Calculated properties

Task: estimate the DFT-r2SCAN result for an O atom (bonded to 3 In and 1 Ga; 3.40 Å from the defect) at an O vacancy holding one H (charge +1; as H on metal; the missing O was bonded to 1 In, 1 Ga and 2 Zn; nearest metals Zn at 1.6 Å, In at 2.2 Å, Zn at 2.6 Å, Ga at 3.1 Å and In at 3.4 Å) in a-InGaZnO4 (cooling rate 270 K/ps) (remark: not checked against measurements; a learned potential made the glass; includes a lasting rearrangement of the glass; without the cell's charged background, about 0.2 eV higher per unit of positive charge; with the core hole its sign may differ).
Answer: initial-state ΔBE(O 1s) vs. the O mean in the defect-free film 0.31 eV and initial-state O 1s core-level binding energy shift relative to the same atom in the defect-free structure 0.10 eV